Computed values

LaAuSi2 [Cmcm] by DFT-r2SCAN -> mean atomic volume 20.4 Å3/atom
BaN2OU [P4/mmm] by DFT-r2SCAN -> electron DOS mass mde 15 m0, CB effective density of states at 300 K 1.5e+21 per cm³, energy difference between the first and second conduction bands 0.15 eV, effective mass (holes) 0.37 m0, hole density-of-states effective mass 0.96 m0, VB effective density of states at 300 K 2.3e+19 per cm³